crystal, system, functional, remark, "C 1s core ionization energy (relative to the vacuum level of the surface with no adsorbate, calibrated using one experimental peak) [eV]"
bare Si(100) slab with p(2×2) dimer buckling, "C atom (in C5H5; bonded to H and 2 C, and to Si of the surface; one of 2 alike) of the adsorbed product of the step MgCp2 → Mg(C5H5)* + C5H5*, coverage 0.85 per nm²", HSE06 ΔSCF on r²SCAN+rVV10 geometries, "its lab check passed, but had no case like this; the product may have lower forms; less sure, as electrons probably drifted into a level that the hole pulls down", 290.11